DFT (PBE) gives LiCo2S4 (Fd-3m, cubic) (remark: doubtful) a near-Fermi-level density of states (DOS, window half-width ≈ 0.4 eV) of 0.610 states/eV per atom.